Formula	Symmetry	Case	Functional	Remark	Calculated band gap E_g [eV]	measured
Pd7CuAs2	I4/mmm	(100) surface, 7.9 Å film	HSE	-	0.00	-
SrGaSiH	P3m1	-	HSE12	-	1.14	-
RhAl6Ge2 (rhodium aluminum germanide)	P-62m	-	HSE	-	0.00	-
Ti5Ru4Zn	P4/mmm	-	HISS	-	0.00	-
AuSn5P4 (gold tin phosphide)	I4/mmm	-	HISS	-	0.00	-
UB2	P6/mmm	-	HISS	-	0.00	band gap 0 eV (a metal, no gap)
Na3VBr6 (sodium vanadium bromide)	C2	(1 0 0) facet, thickness t = 6.7 Å	GGA-PBEsol	doubtful: the gap is so narrow that the bands may be crossed or inverted	0.05	-
intermetallic YRh4Ga2Al (10-10)	R-3m	thickness t = 5.0 Å	HSE12s	-	0.00	-
L12 TaCo3 (3 1 1)	-	thickness t = 5.4 Å	HSE	-	0.00	-
InRhF6 (indium rhodium fluoride)	C2/m	two-dimensional (2D) nanosheet, 2L	HSE06+D3	-	3.99	-
intermetallic ScRu2Bi	Fm-3m	-	rev-vdW-DF2	-	0.00	-
In4GaScN6 (indium gallium scandium nitride)	Pmm2	-	HSE	-	1.52	-
Cd2HgZn2S5 (cadmium mercury zinc sulfide)	Cm	(0 1 0) facet, thickness t = 7.9 Å	HSEsol	-	2.54	-
Sc3MoN4 (scandium molybdenum nitride)	P2/c	(0 1 0) facet, thickness t = 12.4 Å	HSE12	-	0.46	-
ZrTiSi	P4/nmm	-	HSE	-	0.00	-
Zr3NbAl2C2 (zirconium niobium aluminum carbide)	P3m1	-	HSE	-	0.00	-
TiCoSi	P21/m	(010) surface, 5.5 Å film	HSE	-	0.00	-
intermetallic Pt4Ni (1 1 0)	I4/m	thickness t = 4.3 Å	HSE	-	0.00	-
Ti2PdSi2	P4/mbm	(100) surface, 12.4 Å film	optB86b-vdW	-	0.00	-
Zn2SeO3	Pn-3m	-	DFT-LDA	-	0.00	-
intermetallic Ta3Mo	Immm	-	r2SCAN+SOC	-	0.00	-
CdAlBiTe (cadmium aluminum bismuth telluride)	Cm	-	r2SCAN+SOC	-	0.00	-
NiSbTe	P213	(001) surface, 12.5 Å film	HSE	-	0.00	-
Cs2SrZn2Se4 (cesium strontium zinc selenide)	C2/m	(0 1 0) facet, thickness t = 8.5 Å	WC	-	1.61	-
intermetallic RuRh	-	slab cut parallel to the (10-11) plane, ~9 Å slab cut parallel to {20-21} of the hexagonal parent structure, with Pt occupying the outermost Rh sites	HSE	-	0.00	-
B2 ScPt (1 1 0)	Pm-3m	thickness t = 6.9 Å	GGA-PBEsol	-	0.00	bulk ScPt (CsCl type, Pm-3m): band gap 0 eV (a metal, no gap)
LaAlTaNbO8	P2	-	HSE12	-	5.58	-
GaNbO4	P2/c	(001) surface, 12.4 Å film	HSE	-	4.29	-
intermetallic La2Au (0 0 1)	Pnma	thickness t = 4.7 Å	HSE	-	0.00	-
NaAlPH	Cmc2_1	-	HSE	-	3.15	-
intermetallic ScRhCuAl (1 1 0)	F-43m	thickness t = 10.9 Å	r²SCAN	-	0.00	-
intermetallic Hf2ZrIn3	-	slab cut parallel to the (010) plane, ~13 Å thick ({110} of the parent tetragonal lattice), outermost In replaced by Cd	HSE	-	0.00	-